DFT results

Compound & Theory & Shortest distance across [Å] & Interface dipole [eV] \\
\hline
cubic TiN (100)/orthorhombic AlGaN₂ (010) [wurtzite (10-10)] interface & r2SCAN+rVV10 & 2.14 & -1.33 \\
trigonal Co₂AlSi₂ (011̄1)/tetragonal BaWO₄ (001) interface & r2SCAN+rVV10 & 1.84 & 1.80 \\